{"formula": "Tl₂PtCl₄Br₂", "sg": "I4/mmm", "case": "(101) slab, 11.4 Å film", "xc": "DFT-HSE06", "calculated minimum direct energy gap [eV]": 2.814}
{"formula": "Mn", "sg": "Fm-3m", "case": "Cr substituting for Mn, 1 in 27", "xc": "HSE03", "near-Fermi-level density of states (DOS, window half-width ≈ 0.4 eV) [states/eV per atom]": 0.781}
{"formula": "ordered Hg₀.₅Zn₀.₅S₀.₅Se₀.₅", "sg": "Pm", "case": "neutral antisite selenium on the sulfur sublattice (Se_S) (next to 1 Hg and 3 Zn), 32-atom cell", "xc": "DFT-HSE06", "average outward relaxation of the first-neighbor shell around the defect [Å]": 0.086, "largest displacement of a host atom [Å]": 0.098}
{"formula": "RhIn₂", "sg": "P4/mmm", "case": "palladium substitutional on rhodium (Pd_Rh), 1 in 8", "xc": "r2SCAN+rVV10", "substitution energy E_sub [eV]": 0.15}
{"formula": "Ca₃Zn₂Si₄", "sg": "C2/m", "case": "(110) slab, 7.7 Å film", "xc": "DFT-PBEsol", "near-Fermi-level density of states (DOS, window half-width ≈ 0.2 eV) [states/eV per atom]": 0.324}
{"formula": "Pt5GaAs", "sg": "P4/mmm", "case": "Sn substituting for As, 1 in 4", "xc": "WC", "remark": "doubtful: it includes the strain energy of another functional's geometry", "substitution energy E_sub [eV]": 0.06}
{"formula": "ScTi₃", "sg": "Cmcm", "case": "(001) slab, 7.0 Å film", "xc": "DFT (LDA)", "remark": "doubtful: it includes the strain energy of another functional's geometry", "specific surface energy [J/m²]": 2.06}
{"formula": "WIr2Al8", "sg": "Immm", "case": "(001) surface, 16.5 Å film", "xc": "DFT-HSE06", "remark": "doubtful: it includes the strain energy of another functional's geometry", "specific surface energy [J/m²]": 2.00}
{"formula": "CaPtPdGa₂", "sg": "P4/nmm", "case": "(100) slab, 4.1 Å film", "xc": "DFT-r2SCAN", "vacuum work function [eV]": 3.78}
{"formula": "Nb₅V", "sg": "C2/m", "case": "(110) slab, 6.1 Å film", "xc": "DFT-HSE06", "near-Fermi-level density of states (DOS, window half-width ≈ 0.2 eV) [states/eV per atom]": 0.862}
{"formula": "Cu₄Al", "sg": "I4/m", "case": "(100) slab, 8.6 Å film", "xc": "DFT-HSE06", "near-Fermi-level density of states (DOS, window half-width ≈ 0.2 eV) [states/eV per atom]": 0.202}
{"formula": "BaZn₂Sb₂", "sg": "P3̄m1", "case": "(112̄0) slab, 9.1 Å film", "xc": "DFT-r2SCAN", "specific surface energy [J/m²]": 0.41}
{"formula": "BaMg₂Au₂", "sg": "I4/mmm", "xc": "r2SCAN+rVV10", "near-Fermi-level density of states (DOS, window half-width ≈ 0.4 eV) [states/eV per atom]": 0.478}
{"formula": "ordered Cd₀.₇₅Zn₀.₂₅Se₀.₇₅Te₀.₂₅", "sg": "Cm", "case": "(010) slab, 6.4 Å film", "xc": "DFT-HSE06", "calculated minimum direct energy gap [eV]": 2.605}
{"formula": "BaSI", "sg": "C2/m", "case": "(010) slab, 12.7 Å film", "xc": "HSEsol+SOC", "calculated energy band gap [eV]": 2.60}
{"formula": "ordered PdSe₀.₅S₁.₅", "sg": "P2₁", "case": "(100) slab, 17.3 Å film", "xc": "DFT-r2SCAN", "ionisation energy [eV]": 4.88}